Calculated properties

According to r²SCAN+rVV10, a neutral missing Se atom in Th8Co3IrSe4 (space group R-3m) (Wyckoff position 9e at (0.5, 0, 0), Se-rich limit) has an E_f (unrelaxed) of 4.54 eV and a net moment change of 0.0 Bohr magnetons. At the r²SCAN with HSE06 band edges level, a N dopant on an O site in Zn4B6O13 (space group I-43m) (2a site at x = 0, y = 0, z = 0, growth conditions giving the lowest defect formation energy) (remark: further charges may be stable) shows a charge-state 0 formation energy (EF at the VB maximum) of 2.10 eV and a charge-state -1 formation energy (EF at the VB maximum) of 4.12 eV.